Computed values

r2SCAN with semicore states run on low-density non-crystalline InGaZnO₄ (mass density 5.53 g/cm³), O atom (bonded to 3 In and 1 Zn at 1.97 to 2.27 Å), pristine structure from quench run 3 (remark: such values missed their lab check; a learned potential made the glass) finished: ¹⁷O quadrupolar coupling constant C_Q = 1.40 MHz